Ba1 Mg1 O2(01$\bar{1}$2) surface [P3$_1$21] by r²SCAN → E$_{surf}$ 1.08 J/m^2
Na2Ti3O7-type lithium trititanate(100) surface by r²SCAN → E$_{surf}$ 0.76 J/m^2
B2 K3 O6 Y1(101) surface [Pnnm] by r²SCAN → E$_{surf}$ 0.82 J/m^2
O1 Ti4 Zn2(331) surface [Fd$\bar{3}$m] by r²SCAN → E$_{surf}$ 2.03 J/m^2
In1 Sb1 Te2(10$\bar{1}$7) surface [R$\bar{3}$m] by r2SCAN+rVV10 → E$_{surf}$ 0.38 J/m^2
Cd4 O1 S3(010) surface [Pmn2$_1$] by r²SCAN → E$_{surf}$ 0.48 J/m^2
chromium tantalate(110) surface [I4$_1$md] by r2SCAN+rVV10 → E$_{surf}$ 1.71 J/m^2
cementite-type triiron boride(111) surface by r²SCAN → E$_{surf}$ 2.63 J/m^2
nickel orthotitanate(310) surface [Fd$\bar{3}$m] by r²SCAN → E$_{surf}$ 1.81 J/m^2
chromium aluminum carbide MAX phase(10$\bar{1}$0) surface [P6$_3$/mmc] by r²SCAN → E$_{surf}$ 1.99 J/m^2
Co1 Ga3(212) surface [P4$_2$/mnm], nonmagnetic calculation by r²SCAN → E$_{surf}$ 1.19 J/m^2
Ru3 W1(10$\bar{1}$3) surface [P6$_3$/mmc] by r²SCAN → E$_{surf}$ 2.93 J/m^2